{"formula": "2H-molybdenum(IV) telluride", "sg": "P6_3/mmc", "case": "substitutional Sb on the Mo site", "xc": "r2SCAN+rVV10", "remark": "this charge state isn't settled", "minimum Sb–Te interatomic distance in charge state -1 [Å]": 2.83, "displacement of Sb from the lattice site in charge state -1 [Å]": 0.51}